## one Ru adatom at the A step of Zn(0001), the step with a square microfacet
r2SCAN+rVV10 results
remark: the adatom is metastable, as it's lower once it enters or rearranges the surface; the adatom is partly embedded, or the surface buckles under it; probably depends on the cell's size
shortest distance to an Zn atom at the bottom of the step: 2.33 angstrom
Bader atomic charge at the step foot: -0.48 e
absolute value of the Hirshfeld magnetic moment at the step's foot: 0.45 μ_B